DFT results

When monoclinic Ti$_{3}$Rh$_{2}$Pt$_{2}$(001) (space group C2/m) (slab thickness = 6.3 Å) is calculated with DFT-HSE06, the density of states within about 0.2 eV of the Fermi energy is 0.463 states/eV per atom. We ran DFT-r2SCAN on monoclinic Zr$_{2}$Co$_{12}$GaSi$_{6}$ (space group Pm) (two widely spaced dopants) and found that its closest separation of the Ga atom pair is 4.843 angstrom. We ran rMS-RPBEl on InGa4AsSb4 (space group R3m) and found that its density of states within about 0.4 eV of the Fermi energy is 0.052 states/eV per atom. When an ultrathin sheet of monoclinic SrPb$_{2}$O$_{2}$Cl$_{2}$ (space group C2/m) (layer number N = 1) is calculated with rVV10, the average electron effective mass is 0.51 m0. We ran PET-OMat-S (machine-learned potential) on AgRh3Ni5 (space group Fmm2) and found that its bulk modulus B$_{0}$ is 178 GPa. We ran PET-MAD-S 1.6 (machine-learned potential) on rhombohedral FrNbF$_{6}$ (space group R$\bar{3}$) and found that its volume per atom is 19.1 Å3/atom. When the (11-20) surface of Fe6Co (space group R-3) (5.2 Å film) is calculated with DFT (LDA), the density of states within about 0.2 eV of the Fermi energy is 1.200 states/eV per atom, the spin polarization around the Fermi energy is -47.86 % and the maximum local spin moment is 2.867 μB. We ran mTASK on monoclinic ordered Ge$_{0.4}$Si$_{0.6}$ (space group C2/c) and found that its computed minimum direct band gap is 2.139 eV. When the (100) surface of SrCuZn3 (space group Cmcm) (6.0 Å film) is calculated with r²SCAN+D3(BJ), the computed energy band gap is 0.00 eV. When monoclinic RhCo$_{4}$Pt$_{3}$ (space group C2/m) is calculated with MACE-MPA-0 (machine-learned potential), the volume per atom is 13.5 Å3/atom. We ran DFT-HSE06 on a slab cut parallel to the (110) plane of MgYAuCu (thickness ≈ 7 Å, Ag substituted for the outermost Au) and found that its computed energy band gap is 0.00 eV. When a Co dopant on a Sb site (Co$_{Sb}$) (5-fold site) in stibnite Sb$_{2}$S$_{3}$ (site fraction 1/16) is calculated with PBEsol+DMFT, the maximum long-time d-shell magnetic moment in the paramagnetic phase is 0.067 μB and the maximum instantaneous local moment of a d shell is 1.262 μB. We ran rev-vdW-DF2 on the (110) surface of Ta2Pd (space group Fmmm) (13.8 Å film) and found that its workfunction is 4.51 eV. When monoclinic CoAg$_{3}$Cu$_{2}$(100) (space group C2/m) (slab thickness = 4.1 Å) is calculated with DFT-r2SCAN, the workfunction is 4.33 eV. We ran DFT-r2SCAN on orthorhombic BaTeI (space group Immm) and found that its computed minimum direct band gap is 1.438 eV. When monoclinic Li$_{3}$Tl$_{2}$Br$_{5}$(010) (space group C2/m) (slab thickness = 8.3 Å) is calculated with HISS, the computed energy band gap is 4.81 eV.